Computed values

compound; system; functional; remark; min. O-H bond distance [Å]; max. O-H bond distance [Å]; internuclear distance of the oxygen-tantalum bond [Å]; H···A contact length of the donated hydrogen bond (A = O) [Å]
non-crystalline Ta2O5 carrying 4.7 OH per nm² of surface; "surface O atom (bonded to 2 H and Ta; donating an H bond to O; 2.3 Å below the adsorbate-free surface's top heavy atom) beside the adsorbed product of the step O-Zr(C5H5)(NMe2)2* + H2O → O-Zr(C5H5)(NMe2)(OH)* + HNMe2 (earlier: ZrCp(NMe2)3 binds at O-H and loses NMe2 as HNMe2), θ = 0.79 nm⁻²"; r²SCAN+rVV10; "one small patch, and a learned potential made the glass; the surface is metastable, as it has a lower form; the product may have lower forms"; 0.97; 0.98; 2.35; 2.24